DFT (PBE) predicts that a (11-20)-oriented surface of NiMgO2 (space group R-3m) (film 9.0 angstroms in thickness) has a mean distance to the nearest neighbour of 2.041 Å, a distance between the film's outermost nuclei of 7.359 Å and a shortest distance between two atoms of 1.994 Å.